Calculated properties

We ran rVV10 on SnTe in R-3m (+0.75% biaxial strain in the (0001) plane) (remark: without LO-TO splitting) and found that its highest-frequency Γ mode without LO–TO splitting is 153 1/cm.
When CaMg2P2O8 in R-3 is calculated with DFT (LDA) (remark: doubtful), the hole effective mass (harmonic mean over directions) is 3.155 m₀.
When Cs3RbH4Po4 in Imm2 is calculated with DFT-r2SCAN, the E_form is -0.62 eV/atom.
When the titanium hafnium nitride Ti2HfN3 in Immm is calculated with DFT-PBEsol, the V/N is 10.1 Å^3/atom.